Computed values

Q: What does r2SCAN+rVV10 give for Ba2AgIO6 (space group Fm-3m)?
A: The volume is 14.9 Å³ per atom.